Calculations on trigonal CsMnInCl6 (11-20) in P312, no. 149 (9.8-Å-thick slab) with r²SCAN+rVV10 yield an E_vac − E_VBM of 6.40 eV.

Calculations on orthorhombic Zn5Se2Te3 (100) in Imm2, no. 44 (8.3-Å-thick slab) with DFT-r2SCAN yield an E_vac − E_VBM of 5.65 eV.